harmonic transition-state theory on rev-vdW-DF2 predicts that the reaction MoO2* → MoO* + O* on Si-terminated tetragonal MoSi2(112) (remark: this method missed its lab check on barriers; a much lower path may exist) has a log10 of the forward rate constant in s⁻¹ at 200 °C of 0.2, a log10 of the forward rate constant in s⁻¹ at 300 °C of 2.4, a log10 of the forward rate constant in s⁻¹ at 400 °C of 3.9 and a log₁₀(k_−1/s⁻¹), reverse step, per site with θ = 1 for each reacting adsorbate, T = 300 °C of 5.2.
harmonic transition-state theory on optB88-vdW//rev-vdW-DF2 predicts that the reaction (Cp)* → cyclo[CCHCHCHCH]* + H* on Ni-terminated δ-Ni2Si(100) (axes b < a < c) (remark: the same calculation in rev-vdW-DF2 missed its lab check on barriers) has a log10 of the forward rate constant in s⁻¹ at 200 °C of 1.6, a log10 of the forward rate constant in s⁻¹ at 300 °C of 3.5, a log10 of the forward rate constant in s⁻¹ at 400 °C of 4.9 and a log₁₀(k_−1/s⁻¹), reverse step, per site with θ = 1 for each reacting adsorbate, T = 300 °C of 9.9.
harmonic transition-state theory on r2SCAN+rVV10//rev-vdW-DF2 gives the reaction RhCl3* → RhCl2* + Cl* on Si-terminated MnP-type RhSi(011) (axes b < a < c) precovered with 3.8 N(CH3)2 per nm² (1.58 nm² cell) (remark: the same calculation in rev-vdW-DF2 missed its lab check on clean surfaces' barriers; the layer rearranges into a higher form than its reference, and a lower one may exist; an adsorbed state may be short-lived; it may split as it lands; may be too fast, as any rise to the separated fragments isn't counted) a log10 of the forward rate constant in s⁻¹ at 200 °C of 10.0, a log10 of the forward rate constant in s⁻¹ at 300 °C of 10.5 and a log10 of the forward rate constant in s⁻¹ at 400 °C of 10.8.
harmonic transition-state theory on r2SCAN+rVV10//rev-vdW-DF2 predicts that CH3CH2CHC* → CH3CHCHC* + H* on Al/Ni-terminated NiAl(110) (remark: the same calculation in rev-vdW-DF2 missed its lab check on barriers) has a log10 of the forward rate constant in s⁻¹ at 200 °C of 3.0, a log10 of the forward rate constant in s⁻¹ at 300 °C of 4.6, a log10 of the forward rate constant in s⁻¹ at 400 °C of 5.8 and a log₁₀(k_−1/s⁻¹), reverse step, per site with θ = 1 for each reacting adsorbate, T = 300 °C of 5.8.